Calculations on Fr2AgBiBr2Cl4 (#139) with HSE (remark: doubtful: it includes the strain energy of another functional's geometry) yield an enthalpy of mixing ΔH_mix from the Fm-3m end members Fr2AgBiCl6 and Fr2AgBiBr6 of 4.148 meV/atom.